First-principles data

According to DFT (r2SCAN), silicon and cerium co-doped ZrO2, antipolar orthorhombic phase (Pbca), at 6.25% and 6.25% of cation sites, respectively (unstressed, disorder represented by a single Zr28Si2Ce2O64 quasirandom cell) (remark: not checked against measurements) has a shortest lattice parameter of the pseudocubic cell of 5.065 Å, an intermediate pseudocubic lattice parameter of 5.126 Å and a longest pseudocubic lattice parameter of 5.269 Å.